Simulation summary

Within r2SCAN+rVV10, a shorted capacitor of tetragonal (P4mm) PbTiO3 (001) on SrO-ended SrRuO3(001) and under Al(001) (17 cation planes thick, ending in TiO2, cubic perovskite SrRuO3 and fcc Al strained to fit the film, abrupt single-domain model, polarized away from the top interface, reached by spontaneous reversal from the opposite polarity, at the interface that the polarization points toward) (remark: not checked against measurements; an electrode reconstructed; the film reconstructed here) is found to have an interlayer spacing between the last cation layer of the film and the first electrode layer of 1.94 Å, an electrode rumpling (first atomic layer) of 0.29 Å, a net Bader charge on the half of the electrode adjacent to the interface of -0.58 e/nm², a mean Bader charge on the outermost oxygen atoms of the film of -1.29 e and a furthest extent of the film's oxygen beyond its last cation layer towards the electrode of -0.21 Å.
Within PBEsol on HSE06 geometries, the Sr_Hf–H_i complex in ordered Hf0.5Zr0.5O2 (Pc) (polar orthorhombic phase, Hf and Zr in alternate (001) planes, charge 0, spin 1/2, about C1 symmetry, nucleus: H with 1 O at 0.97 Å, 1 Zr at 2.42 Å, 1 Hf at 2.43 Å and 1 Sr at 2.81 Å, part of the defect, 3.95 Å from the atom with the most spin) (remark: this charge is never the stable one) is found to have an isotropic ¹H HFCC a_iso of -0.03 MHz, a T(¹H) (A∥ = A_iso + 2T) of 0.82 MHz and a Voronoi spin population of the atom of 0.000 electrons.